Simulation summary

Compound & Symmetry & System & experiment & Method & Remark & Result \\
\hline
YSeCl & F$\bar{4}$3m & at the lattice parameters of LaSeCl & - & GW (G0W0@PBE) & - & calculated band gap 3.8 eV \\
VMo$_{2}$N$_{3}$ & R32 & - & - & PET-OMAD-S (machine-learned potential) & - & transverse speed of sound in a polycrystal 4.331 km/s; elastic Debye temperature 682.1 K \\
Sr2HfS4 & I4/mmm & - & - & GGA-PBEsol & - & bulk modulus 66 GPa \\
La$_{2}$Ni$_{2}$GeSi & P$\bar{6}$m2 & - & - & HSE & - & formation energy -0.7 eV/atom \\
V2MoN3 & R32 & - & - & HSE & - & calculated band gap 0.0 eV \\
SrMgO$_{4}$ & C2 & - & - & r²SCAN+rVV10 & - & calculated band gap 3.4 eV \\
CdHg$_{3}$TeSe$_{3}$ & Cm & - & - & PET-OMat-S (machine-learned potential) & - & volume 32 Å³/atom \\
Nb$_{2}$Ti$_{3}$Ir & R$\bar{3}$m & at the lattice parameters of Zr$_{2}$Ti$_{3}$Ir & - & r²SCAN & without LO-TO splitting & highest zone-center phonon 367 cm-1 \\
AgNa$_{2}$YCl$_{6}$ & R3 & - & - & LDA & - & electron effective mass 0.97 m_e \\
BeMgZn$_{2}$S$_{4}$ & P$\bar{4}$2m & (100) in-plane biaxial strain of -0.5% & - & r²SCAN & - & static dielectric constant 8 \\
PdPtAgAl & I4/mmm & - & - & N12 & - & volume 15 Å³/atom \\
NaPt$_{2}$Se$_{3}$ & R$\bar{3}$m & - & - & Hartree-Fock & doubtful: it relaxed to a cell whose proportions differ from the given one's by over 8% & volume 25 Å³/atom \\
Li3NbO4 & I4/mmm & at 3 GPa & - & r²SCAN & without LO-TO splitting & highest zone-center phonon 704 cm-1 \\
stannite Cu2CdSnS4 & I-42m & - & band gap = 1.39 eV (tetragonal) & HSE & - & calculated band gap 1.1 eV \\
NiRuAl$_{2}$ & I$\bar{4}$m2 & - & - & HSEsol & - & density of states within about 0.2 eV of the Fermi level 0.487 states/eV per atom; mean Fermi velocity 3.024 10⁵ m/s \\
LaH2I & P-3m1 & - & - & vdW-DF3-opt2 & - & electron effective mass 0.98 m_e \\
Ba$_{5}$CaGa$_{2}$O$_{2}$ & I4/mmm & - & - & SevenNet-l3i5 (machine-learned potential) & - & elastic Debye temperature 188.5 K \\
CaScLi$_{2}$Ga$_{2}$ & P$\bar{3}$m1 & (0001) in-plane biaxial strain of +3% & - & PET-OMat-S (machine-learned potential) & - & volume 22 Å³/atom \\
SrLaPt$_{2}$P$_{2}$ & P$\bar{3}$m1 & - & - & SCAN & - & density of states within about 0.2 eV of the Fermi level 0.198 states/eV per atom \\
Ta$_{2}$O$_{5}$ & Cmmm & (010) in-plane biaxial strain of +0.8% & - & SevenNet-l3i5 (machine-learned potential) & - & energy relative to the unstrained cell 2.676 meV/atom; mean in-plane stress, positive in tension 3.740 GPa \\
HfZrSe$_{2}$Te$_{2}$ & Cm & (100) in-plane biaxial strain of +3% & - & r²SCAN+D3(BJ) & - & energy relative to the unstrained cell 16.38 meV/atom; mean in-plane stress, positive in tension 3.079 GPa \\
Mg$_{2}$CdZn$_{2}$Te$_{5}$ & I$\bar{4}$m2 & - & - & HSEsol & without LO-TO splitting & highest zone-center phonon 302 cm-1 \\
W$_{2}$Al & P$\bar{3}$m1 & - & - & r²SCAN & - & volume 15 Å³/atom \\
Kr & Pm$\bar{3}$n & - & - & rVV10 & - & lowest optical phonon at the zone centre (negative if imaginary) 12.10 cm⁻¹ \\
HfSn$_{2}$Se$_{6}$ & R$\bar{3}$ & ε_[11$\bar{2}$0] = +3.6%, uniaxial & - & HSE06+D3(BJ) & - & calculated smallest direct gap 0.936 eV; energy relative to the unstrained cell 9.085 meV/atom; uniaxial stress, positive in tension 3.236 GPa \\
wurtzite CdSe & - & - & - & GGA-PBEsol & without LO-TO splitting & highest zone-center phonon 186 cm-1 \\
YZrZn$_{2}$ & Fm$\bar{3}$m & - & - & GGA-PBEsol & - & formation energy -0.3 eV/atom \\
MnAlSn & Pnma & (001) in-plane biaxial strain of +1.6% & - & HSE & without LO-TO splitting & highest zone-center phonon 397 cm-1 \\
VPd2Ni2 & C2/m & - & - & PET-OMat-S (machine-learned potential) & without LO-TO splitting & highest zone-center phonon 235 cm-1 \\
Ge2Si & P3m1 & -0.75% biaxial strain in the (0001) plane & - & GGA-PBEsol & - & volume 21 Å³/atom \\
RbScGeBr$_{3}$Cl$_{3}$ & P1 & - & - & r²SCAN+D3(BJ) & - & formation energy -1.8 eV/atom \\
Pd$_{3}$CuSn$_{2}$ & P4/mmm & - & - & LDA & - & density of states within about 0.2 eV of the Fermi level 0.443 states/eV per atom \\